Calculated properties

According to PBEsol, orthorhombic VWC₂ in Pmm2, No. 25 (remark: without LO-TO splitting) has a highest phonon wavenumber at q = 0 (without LO–TO splitting) of 649 1/cm.
According to r²SCAN, orthorhombic Ga₃PAs₂ in Imm2, No. 44 has a calculated energy band gap of 1.47 eV.
According to rev-vdW-DF2, trigonal Sc₂Ge₂Te₅ in P3̄m1, No. 164 (uniaxially strained by +0.5% along [112̄0]) has a volume of 28.6 Å³ per atom.
According to r²SCAN, trigonal Zn₃S₂Se in P3m1, No. 156 (remark: without LO-TO splitting) has a highest phonon wavenumber at q = 0 (without LO–TO splitting) of 334 1/cm.
At the rigid-ion Morse (force field) level, orthorhombic ordered Ba₀.₈Sr₀.₂ZrO₃ in Cmmm, No. 65 shows a G_VRH of 103.1 GPa, a Hill Young's modulus E_H of 259.9 GPa, a Hill-averaged Poisson ratio of 0.260, a polycrystalline longitudinal elastic wave velocity v_l of 7.266 km/s, a polycrystalline transverse sound velocity of 4.138 km/s and a Debye temperature from elastic constants of 559.0 K.
At the PBEsol level, tetragonal Ti₂CdP₂ in P4mm, No. 99 (at 10 gigapascals) shows a density of 4.932 g/cm3, a mean nearest-neighbour distance of 2.398 Å and a d_avg (P site to first-shell neighbours) of 2.411 Å.
At the AM05 level, hexagonal Y₃CH₅ in P6̄2m, No. 189 shows a formation energy per atom of -0.26 eV atom⁻¹.
At the PBE level, rhombohedral ordered Mg₀.₆₂₅Hg₀.₃₇₅S₀.₅Se₀.₅ in R3m, No. 160 (+1.5% isotropic strain within the (0001) plane) shows a unit-cell edge length a of 4.270 Å, a c lattice constant of 81.62 Å, a density of 4.513 g/cm3, a mean nearest-neighbour distance of 2.565 Å, a shortest Mg–neighbor distance in the first coordination shell of 2.466 Å and a maximum distance from Mg to its first-shell neighbors of 2.603 Å.
At the PBE level, trigonal MnNiSeTe in P3m1, No. 156 shows a density of 7.089 g/cm3, a mean nearest-neighbour distance of 2.623 Å, a unit-cell edge length a of 3.894 Å, a c lattice constant of 5.712 Å and an average nearest-neighbor distance at the 7-coordinate Ni site of 2.633 Å.
According to LDA, tetragonal NiFe in P4/nmm, No. 129 (initial structure: P4/nmm) (remark: doubtful: it includes the strain energy of another functional's geometry) has a formation energy per atom of 0.05 eV atom⁻¹.
At the PBE level, orthorhombic Rh₂Co₂Pb₅ in Fmmm, No. 69 shows a magnetization M of 0.00 μB per atom.
According to MACE-MPA-0 (machine-learned potential), orthorhombic ordered Ga₀.₅Al₀.₅P₀.₅As₀.₅ in Pmm2, No. 25 (+1% isotropic strain within the (001) plane) has a strain energy of 1.479 meV atom⁻¹ and a half-trace of the in-plane stress tensor (compression negative) of 1.064 GPa.